Computed values

3R-MoS2 (R3m) (+1.2% shear strain between [1-100] and [0001]) was studied in DFT-LDA, where its calculated min. direct gap equals 1.835 eV.

PtRuTiHfSb2 (Cc) (+2.4% strain applied along the [010] axis) was studied in HSE, where its calculated min. direct gap equals 1.597 eV.

Sc2InAl2N5 (C2/m) was studied in HSE, where its calculated min. direct gap equals 3.223 eV.

Pt3PdZr4Ge4 (P-43m) was studied in HSE, where its calculated min. direct gap equals 1.294 eV.

InAlS2 (C2/c) (on the lattice of InAlSe2) was studied in r²SCAN, where its calculated min. direct gap equals 1.683 eV.

perovskite KZnF3 (Pm-3m) (at 15 GPa) was studied in HSE, where its calculated min. direct gap equals 9.163 eV.

SnSr4Te5 (R-3m) was studied in r²SCAN, where its calculated min. direct gap equals 1.782 eV.

MgLiCuSnS4 (I-4) (+3% biaxial strain in the (001) plane, other dimensions held) was studied in HSE, where its calculated min. direct gap equals 2.101 eV, its strain-induced change in total energy equals 13.41 meV/atom and its ⟨σ∥⟩ (tension positive) equals 3.135 GPa.

ZnMg2As2 (P3m1) (-0.75% isotropic strain within the (0001) plane) was studied in HSE12s, where its calculated min. direct gap equals 1.671 eV.

Within r²SCAN, Ag2ZnSiS2Se2 (Fmm2) (on the lattice of Ag2CdSiS2Se2) is found to have a calculated min. direct gap of 0.875 eV.

Within WC, zinc blende BeS (F-43m) ([110] axis strained by +2%, remaining dimensions unchanged) is found to have a calculated min. direct gap of 5.265 eV.

Mg3HgTe4 (Amm2) ([001] axis strained by +2%, remaining dimensions unchanged) was studied in HSE, where its calculated min. direct gap equals 1.643 eV.

AgCaSrP (F-43m) was studied in evGW0@r²SCAN, where its calculated min. direct gap equals 0.293 eV.

Within optB86b-vdW, AcF2I (P-3m1) (-2.4% strain applied along the [1-100] axis) is found to have a calculated min. direct gap of 4.223 eV.

BeHgGeTe4 (I-4) was studied in HSE, where its calculated min. direct gap equals 1.117 eV.

Within LC-ωPBE, rutile SnO2 (P42/mnm) is found to have a calculated min. direct gap of 8.433 eV. As measured, it has a band gap of 3.5 eV (approximate).

YHBrI (P63mc) (under 1 GPa pressure) was studied in HSE06+D3, where its calculated min. direct gap equals 4.277 eV.

Within DSH+SOC, AuBa2O2Cl (R-3m) (+2% (11-20) biaxial strain, out-of-plane dimension fixed) is found to have a calculated min. direct gap of 5.075 eV.

Within HSE, CdZnTe2 (Pmm2) (-2% biaxial strain in the (001) plane) is found to have a calculated min. direct gap of 1.736 eV, a strain-induced change in total energy of 4.354 meV/atom and a ⟨σ∥⟩ (tension positive) of -1.109 GPa.

HgZnTe2 (P3m1) (+3% (11-20) biaxial strain, out-of-plane dimension fixed) was studied in MGGAC, where its calculated min. direct gap equals 0.899 eV.

Within r²SCAN, SnZrO4 (Cmmm) (under 2 GPa pressure) is found to have a calculated min. direct gap of 2.902 eV.

GaIn3SeS3 (Pm) (-3% (001) biaxial strain, out-of-plane dimension fixed) was studied in GGA-PBEsol (remark: doubtful: it relaxed to a cell whose proportions differ from the given one's by over 8%), where its calculated min. direct gap equals 1.443 eV.

Within GW (G0W0 from r²SCAN), InZn3ScO6 (R3m) (under 2 GPa pressure) is found to have a calculated min. direct gap of 3.126 eV.

Within DD-r²SCANH, ZnSiO3 (Amm2) (at the lattice parameters of ZnGeO3) is found to have a calculated min. direct gap of 6.753 eV.

Sr2BaAs2 (P-3m1) was studied in GLLB-SC, where its calculated min. direct gap equals 3.095 eV.

Within HSE, Zn5HgS4Te2 (R3) is found to have a calculated min. direct gap of 1.533 eV.

tetragonal BaO2 (I4/mmm) (+3.6% shear strain between [001] and [110]) was studied in GLLB-SC, where its calculated min. direct gap equals 5.430 eV.

tetragonal scheelite VBiO4 was studied in optB88-vdW, where its calculated min. direct gap equals 2.218 eV.

CsKS (R-3m) (on the lattice of CsKSe) was studied in GGA-PBEsol, where its calculated min. direct gap equals 2.120 eV.

GaZn2CuTe4 (I-42m) was studied in r²SCAN0, where its calculated min. direct gap equals 2.553 eV.

Within HSE, TlO (I4/mmm) (at the lattice parameters of InO) is found to have a calculated min. direct gap of 0.175 eV.

In4AlAs5 (Imm2) was studied in mBEEF, where its calculated min. direct gap equals 0.428 eV.